Computed values

When the (11-1) surface plane of Sr<sub>2</sub>Si<sub>5</sub>N<sub>8</sub> in Cc is calculated with r2SCAN meta-GGA (remark: may be polar), the specific surface energy is 1.98 J/m^2.
We ran r2SCAN meta-GGA on the (11-23) surface of Na2Cd3SnO6 in P3112 (remark: may be polar) and found that its specific surface energy is 0.87 J/m^2.
We ran r2SCAN+rVV10 on the (2-1-11) surface of LiLa3Y3Al3Te2Se12 in P3 and found that its specific surface energy is 0.66 J/m^2.
We ran r2SCAN+rVV10 on the (001) surface plane of Ag<sub>2</sub>GaVO<sub>2</sub>(AsO<sub>4</sub>)<sub>2</sub> in Pna2<sub>1</sub> (remark: may be polar) and found that its specific surface energy is 0.85 J/m^2.
We ran r2SCAN meta-GGA on the (201) surface plane of InSnTaO<sub>6</sub> in P4<sub>2</sub>nm and found that its specific surface energy is 1.48 J/m^2.
We ran r2SCAN meta-GGA on the (101) surface plane of Ta<sub>3</sub>Re<sub>2</sub>B<sub>2</sub> in Cmmm and found that its specific surface energy is 3.38 J/m^2.
When the (113) surface plane of Be<sub>2</sub>Si<sub>5</sub>N<sub>8</sub> in P-42m is calculated with r2SCAN meta-GGA (remark: may be polar), the specific surface energy is 3.20 J/m^2.
When the (110) surface plane of Cs<sub>2</sub>Se<sub>2</sub>S in Pmn2<sub>1</sub> is calculated with r2SCAN meta-GGA, the specific surface energy is 0.16 J/m^2.
We ran r2SCAN meta-GGA on the (100) surface plane of ordered Ga<sub>0.25</sub>Al<sub>0.75</sub>N in Pmn2<sub>1</sub> and found that its specific surface energy is 2.38 J/m^2.
When the (100) surface plane of Cu<sub>2</sub>HgSiTe<sub>2</sub>S<sub>2</sub> in C2 is calculated with r2SCAN meta-GGA, the specific surface energy is 0.26 J/m^2.
We ran r2SCAN meta-GGA on the (230) surface plane of HgAl<sub>2</sub>SiAs<sub>4</sub> in Pmn2<sub>1</sub> and found that its specific surface energy is 0.57 J/m^2.
When the (2-1-12) surface plane of LiGaSi<sub>5</sub>As<sub>6</sub> in P31m is calculated with r2SCAN meta-GGA, the specific surface energy is 0.57 J/m^2.